Calculated properties

| compound | case | theory | mean linear thermal expansion from 300 K to 1100 K in dynamics under a potential corrected by DFT [10⁻⁶/K] |
|---|---|---|---|
| MnP-type NiGe | temperature: 1100 | PET-MAD corrected by r²SCAN, by classical dynamics | 15.9 |